When the (015) surface of Ta₂VB₄ (tantalum vanadium boride) (space group Immm, orthorhombic) is calculated with GGA-PBEsol, the E_vac − E_F is 4.8 eV.